First-principles data

According to DFT (r2SCAN), Na$_{3}$AsOS$_{3}$ (Cmc2$_{1}$) has an E(VB) − E(VB−1) of 0.00 eV.
At the DFT (r2SCAN) level, strontium pyrotantalate (Sr$_{2}$Ta$_{2}$O$_{7}$) (Fd$\bar{3}$m) shows an E(VB) − E(VB−1) of 0.00 eV.
At the r2SCAN+rVV10 level, Cs$_{2}$Na$_{2}$P$_{2}$Se$_{6}$ (C2/m) shows an E(VB) − E(VB−1) of 0.26 eV.
According to r2SCAN+rVV10, TlPaCl$_{6}$ (R$\bar{3}$) has an E(VB) − E(VB−1) of 0.53 eV.
At the r2SCAN+rVV10 level, (CS$_{2}$)(S$_{12}$) (R$\bar{3}$m) shows an E(VB) − E(VB−1) of 0.03 eV.
At the DFT (r2SCAN) level, CuRhSe$_{2}$ (P2$_{1}$/m) shows an E(VB) − E(VB−1) of 0.07 eV.
According to DFT (r2SCAN), silver yttrium molybdate (YAgMo$_{2}$O$_{8}$) (I$\bar{4}$m2) has an E(VB) − E(VB−1) of 0.77 eV.
At the r2SCAN+rVV10 level, tetraphosphorus heptoxide (P$_{4}$O$_{7}$) (P2$_{1}$/c) shows an E(VB) − E(VB−1) of 0.03 eV.
At the r2SCAN+rVV10 level, RbUO$_{3}$I (P2$_{1}$/m) shows an E(VB) − E(VB−1) of 0.00 eV.
At the DFT (r2SCAN) level, strontium selenite (SrSeO$_{3}$) (P2$_{1}$/c) shows an E(VB) − E(VB−1) of 0.00 eV.
According to r2SCAN+rVV10, CsPrS2 (R-3m) has an E(VB) − E(VB−1) of 0.00 eV.
According to r2SCAN+rVV10, RbTlSnS$_{3}$ (Cmcm) has an E(VB) − E(VB−1) of 0.03 eV.
According to DFT (r2SCAN), lead aluminate (PbAl$_{2}$O$_{4}$) (Ama2) has an E(VB) − E(VB−1) of 0.07 eV.
At the r2SCAN+rVV10 level, TlBiTeSe (R3m) shows an E(VB) − E(VB−1) of 1.06 eV.
According to r2SCAN+rVV10, Rb$_{2}$NaTlP$_{2}$ (Ibam) has an E(VB) − E(VB−1) of 0.15 eV.
According to r2SCAN+rVV10, K5CuAs2 (P63/mmc) has an E(VB) − E(VB−1) of 0.00 eV.